InVCSn [P3m1] (at a pressure of 2 GPa) was studied in DFT-r2SCAN, where its magnetic moment per atom equals 0.42 μB per atom.